| compound | space group | system | functional | remark | pair interaction energy (negative = attractive) [eV] |
|---|---|---|---|---|---|
| BiSb11Te12 | #164 | intermediate defect pair | rVV10 | - | -0.002 |
| Nb16Hf2C15 | #1 | near configuration | r2SCAN+rVV10+SOC | doubtful: it includes the strain energy of another functional's geometry | 0.144 |
| Al4Ti7NaN4 | #39 | distant dopant pair | PBEsol | doubtful | -0.182 |
| LiW15 | R-3m | far pair | HSE06 | doubtful: it includes the strain energy of another functional's geometry | 0.048 |